First-principles data

| Formula | Space group | System | Method | Remark | Result |
|---|---|---|---|---|---|
| reaction Co(acac)2(g) + 3 HCHO(g) → Co(s) + 3 C2H2(g) + 7 CO(g) + 7 H2(g) | - | acac: acetylacetonate | optB88-vdW//rev-vdW-DF2 | this method missed its lab check, putting depositions too far uphill | reaction energy without zero-point or thermal corrections 13.96 eV; Gibbs free energy of reaction at 200 °C and 1 bar partial pressure of each gas 3.20 eV; Gibbs free energy of reaction at 300 °C and 1 bar partial pressure of each gas 1.36 eV; Gibbs free energy of reaction at 400 °C and 1 bar partial pressure of each gas -0.50 eV |
| tetragonal SrTiO3 | I4/mcm | Tc on Ti's site, charge +1, spin 1, about C1 symmetry, nucleus: O with 1 Tc at 1.89 Å, 1 Ti at 2.09 Å and 2 Sr at 2.70 to 2.72 Å, 1.89 Å from the atom with the most spin, mean of 2 alike | HSE06 | some of the distortion may be the host's own | oxygen-17 hyperfine interaction tensor eigenvalue closest to zero 4.45 MHz; intermediate-magnitude principal value of the ¹⁷O hyperfine tensor 8.41 MHz; oxygen-17 hyperfine interaction tensor eigenvalue farthest from zero -17.1 MHz; core-polarization contribution to the ¹⁷O isotropic hyperfine coupling constant 3.93 MHz |
| orthorhombic hafnium dioxide | Pca2_1 | (C(O) + Ti(Hf)) complex, charge -1, spin 1/2, on the O site with 3 Hf at a mean 2.10 Å, about C1 symmetry, nucleus: Hf with 6 O at 2.03 to 2.29 Å and 1 C at 2.25 Å, 2.25 Å from the atom with the most spin | r2SCAN on HSE06 geometries | hardly checked against measurements for such a metal; this charge is never the stable one; the electron may be partly the host's own; the isotropic part lacks core polarization | isotropic hyperfine coupling constant of ¹⁷⁷Hf -10.3 MHz; ¹⁷⁷Hf dipolar HFC A_dip (A∥ = A_iso + 2A_dip) 1.06 MHz |
| Ga-on-Si substitutional defect near the amorphous SiO2/amorphous InGaZnO4 heterointerface | - | layer: amorphous SiO2, distance from interface 2: 1.0 Å, bonded atoms: 4 O | TASK | one site in one model; shallow levels aren't counted | preferred charge state for a Fermi level at the valence band top of amorphous InGaZnO4 1 e; stable charge state with the Fermi level at the conduction band minimum of a-InGaZnO4 -1 e |
| amorphous In-Ga oxide (In:Ga = 1:2) | - | Ga atom (neighbours O at 1.83, 1.91 and 2.02 Å; H at 1.55 Å; nearest metal Ga at 2.92 Å; 1.55 Å from the defect) at an O vacancy holding two H (charge 0; as two H on metals; the missing O was bonded to 3 Ga; nearest metals Ga at 1.9 Å, Ga at 2.3 Å, Ga at 2.7 Å, Ga at 3.0 Å and Ga at 3.3 Å) | r2SCAN | not checked against measurements; a learned potential made the glass; includes a lasting rearrangement of the glass; with the core hole its sign may differ | ΔE_B(Ga 1s, initial state) with respect to the pristine-film Ga average -0.06 eV; Ga 1s binding energy shift without final-state effects, relative to the same atom in the absence of the defect -0.26 eV |
| β-Si3N4(0001) surface with 6.0 NH2/nm² and 6.0 NH/nm² | - | reaction N-SiH2Cl* + H → N-SiH2* + HCl (ligand's removal by a hydrogen atom; following N-H* + SiH2Cl2 → N-SiH2Cl* + HCl; the grafted Si is bonded to one NH of the surface), 1.50 nm² surface cell | r2SCAN+rVV10 | - | Bader charge of the reacting Si atom at the transition state 2.52 e; Bader charge of the reacting Cl atom at the transition state -0.47 e; Bader charge of the reacting H atom at the transition state 0.09 e |
| amorphous SiO2 surface model (OH coverage = 4.1 nm⁻²) | - | band of the rock of CH3 bonded to Si (the highest in wavenumber of 3 such; 2 modes per cell) at the reacting site after the step O-H* + SiMe3(NC4H8) → O-SiMe2(NC4H8)* + CH4, cell area 1.5 nm² | r2SCAN+rVV10 | such values missed their lab check in r2SCAN+rVV10; one small patch, and a learned potential made the glass; the product may have lower forms | harmonic freq. (intensity-weighted avg.) 847 cm⁻¹ |
| reaction Cu(hfac)(cod)* → Cu(cyclo[CCH2CH2CHCHCH2CH2CH])(hfac)* + H* on Al/Cu-terminated θ-CuAl2(101) | - | cod: 1,5-cyclooctadiene, hfac: hexafluoroacetylacetonate | r2SCAN+rVV10//rev-vdW-DF2 | this method puts whole depositions too far uphill | reaction energy with each species adsorbed separately 0.06 eV |
| GeO2 on (001)-oriented Ge | - | Ge atom (bonded to 1 H at 1.66 Å and 3 Ge at 2.44 to 2.45 Å; bonded to the added H; 6.2 Å into the Ge from the interface) at interstitial H (charge +1; 7.3 Å into the Ge from the interface) in a stack | HSE06 | one small model of the interface | q_IAO(Ge) in the ground state 0.18 e |
| PF2* → PF* + F* on Pt(111) | - | - | rev-vdW-DF2 | - | d(P–F) at the transition state for the bond being cleaved 2.29 Å; magnitude of the imaginary frequency at the transition state in the rigid-slab approximation 185 cm⁻¹; total net Bader charge of the adsorbed species in the TS geometry 0.02 e; zero-point vibrational energy correction to the forward reaction barrier -0.04 eV |
| amorphous mixed oxide of indium, gallium and zinc in the atomic proportions 1:3:6 | - | Ga atom (bonded to 4 O; 3.11 Å from the defect) at an O vacancy (charge +2; the missing O was bonded to 1 Ga and 3 Zn; nearest metals Zn at 2.2 Å, Ga at 2.3 Å, Zn at 2.5 Å, Zn at 2.6 Å and Ga at 3.1 Å) | r2SCAN | such values missed their lab check; a learned potential made the glass; includes a lasting rearrangement of the glass | ⁷¹Ga quadrupole coupling constant (C_Q) -18.0 MHz; electric-field-gradient (EFG) asymmetry η 0.57 |
| wurtzite beryllia | - | Rh(Be) defect | DD-RSH-CAM | - | ZPL energy for hole capture by the -1 charge state 6.80 eV; d_FC (hole capture, initial charge state -1) 1.09 eV; mean phonon energy of the q → q + 1 hole-capture transition with q = -1 109 meV; lower limit on the Huang–Rhys factor for hole capture by a center of charge -1 9.9; classical barrier ΔE_b for non-radiative hole capture in the -1 charge state 7.53 eV; PL band maximum ħω_max for radiative capture of a VBM hole in charge state -1 5.72 eV |